r2SCAN predicts that InPd$_2$As (P4/mmm) has a volume per atom of 18.9 Å³/atom.